Computed values

compound & case & theory & remark & r(Rh···O) of the scissile bond in the transition structure [Å] & magnitude of the TS imaginary frequency with the slab atoms held fixed [cm⁻¹] & Bader charge on the adsorbate in the transition state (net) [e] & zero-point vibrational energy correction to the forward reaction barrier [eV] \\
\hline
reaction Rh(C2H4)2(acac)* → Rh(C2H4)2* + acac* on Rh(111) precovered with 6.4 CH3 per nm² & 1.57 nm² cell, acac: acetylacetonate & rev-vdW-DF2 & the barrier may be too high, as the path starts above the reactants' lowest state; the saddle is mainly another motion than the bond's breaking & 2.27 & 56 & -0.28 & -0.04 \\